DFT results

a bilayer of α-In2Se3-type Al2Se3 (fourfold side down) midway between AbBcA BcCaB and AbBcA CaAbC stacking, sites lettered from the bottom, anions in capitals by LDA (remark: not checked against measurements; rough, as the gap is nearly or fully closed) => energy relative to AbBcA BcCaB stacking 15.78 meV per unit cell, d_int (distance between the layers' facing atomic planes) 3.291 Å, Δφ (electrostatic potential in vacuum, above minus below) -3249.4 mV